{"formula": "LuAlTa2O8", "sg": "P2", "xc": "PBEsol", "remark": "doubtful: the cell and its end members may not have kept one structure", "mixing energy relative to LuTaO4 and AlTaO4 in the P2/c structure [meV atom⁻¹]": 50.58}